Calculated properties

HSE06 gives missing O atom near the interface of a Si$_{2}$N$_{2}$O film on Si(001) (2.3 Å into the amorphous Si2N2O from interface 2, at a site bonded to 2 Si) (remark: one site in one model; one charge is only metastable; includes a wider rearrangement of the stack; this method missed its lab check) a (+2/0) charge transition level above the a-Si$_{2}$N$_{2}$O VBM of 1.21 eV, an E$_{c}$ − E(+2/0), amorphous Si$_{2}$N$_{2}$O of 3.80 eV, a (+1/0) charge transition level above the Si VBM of -0.99 eV, a CTL (+1/0) depth below the Si CBM of 2.11 eV, a (+1/0) charge transition level above the a-Si$_{2}$N$_{2}$O VBM of 0.72 eV and an E$_{c}$ − E(+1/0), amorphous Si$_{2}$N$_{2}$O of 4.29 eV.